Calculated properties

Calculations on La4 Pd1 Pt3 Si4 (C2) with AM05 (remark: doubtful: it includes the strain energy of another functional's geometry) yield an energy of mixing from LaPdSi and LaPtSi in the I41md structure of -1.589 meV/atom.